{"formula": "BaCdZnAs2", "sg": "Pnma", "xc": "HSE06+D3", "magnetic moment per atom [μB/atom]": 0.00}
{"formula": "KAu", "sg": "P63/mmc", "xc": "HSE06 with spin-orbit coupling", "Eg (HSE06+SOC) [eV]": 0.00, "E_inv (HSE06, negative for inverted bands) [eV]": -1.99, "HSE06 topological band gap [eV]": 0.00}
{"formula": "nitrogen trifluoride (NF₃)", "sg": "R3m", "case": "(213̄1) facet", "xc": "r²SCAN+rVV10", "surface energy per unit area [J/m^2]": 0.07}
{"formula": "K2BiVO6", "sg": "Pnma", "case": "temperature: 900, bands: hse06, doping: 19", "xc": "r²SCAN's bands fitted to HSE06's (with spin-orbit coupling)", "Eg used (HSE06+SOC, < 0 for band overlap) [eV]": 2.87}
{"formula": "TiZn₂Al", "sg": "P4/mmm", "xc": "r2SCAN meta-GGA", "ΔHf [eV atom⁻¹]": -0.36}
{"formula": "LaBiO₂Te", "sg": "Cmcm", "xc": "HSE06 hybrid DFT", "theoretical VBM–CBM gap [eV]": 1.64}
{"formula": "AcHO", "sg": "R3̄m", "case": "(0001) facet", "xc": "r2SCAN meta-GGA", "ionization potential (IP) [eV]": 5.49}
{"formula": "Be₃GePN₅", "sg": "P1", "case": "temperature: 300", "xc": "Boltzmann equation in r²SCAN", "Tr(κL)/3 (r2SCAN, T = 300 K) [W/m·K]": 67.1, "lowest directional κL at 300 K (r2SCAN, phonon BTE) [W/m·K]": 61.09, "ratio of largest to smallest principal lattice thermal conductivity at 300 K from the phonon Boltzmann equation at the r²SCAN level": 1.18, "average phonon broadening relative to mode frequency at 300 K from the BTE with the r2SCAN functional [%]": 0.24, "wave-like tunneling fraction of the lattice thermal conductivity at 300 K from the Boltzmann transport equation with r2SCAN [%]": 0.14}